Calculated properties

We ran r²SCAN+rVV10 on a surface Ir atom (bonded to 9 Ir, and to Co of the adsorbate; level with the adsorbate-free surface's top heavy atom) beside intact adsorbed CoCp(CO)2 on pristine iridium (111) substrate (surface coverage 0.98 nm⁻²) (remark: partly dissociated, with a bond stretched by over 18%; at best metastable, as a reacted form is lower) and found that its shortest Ir–Ir bond length is 2.69 Å, its maximum Ir–Ir bond length is 2.75 Å and its substrate–adsorbate bond distance d(Ir–Co) is 2.98 Å.